First-principles data

formula; case; method; remark; peak total electron-impact ionization cross section [Å²]; electron energy at the peak of the ionization cross section [eV]
gaseous TaCl4; name: tantalum tetrachloride; binary-encounter-Bethe (BEB) theory on Hartree-Fock orbitals with an ωB97M-V threshold; "not checked against measurements; Hartree-Fock's electronic state may differ from DFT's"; 15.6; 72
gaseous SiH2Et2; name: diethylsilane; binary-encounter-Bethe (BEB) theory on Hartree-Fock orbitals with an ωB97M-V threshold; not checked against measurements; 14.9; 71
gaseous AlCl(OH)2; name: chlorodihydroxoaluminium; binary-encounter-Bethe (BEB) theory on Hartree-Fock orbitals with an ωB97M-V threshold; not checked against measurements; 8.70; 82
gaseous TiCpMe3; name: (cyclopentadienyl)trimethyltitanium; binary-encounter-Bethe (BEB) theory on Hartree-Fock orbitals with an ωB97M-V threshold; "not checked against measurements; Hartree-Fock's electronic state may differ from DFT's"; 23.3; 74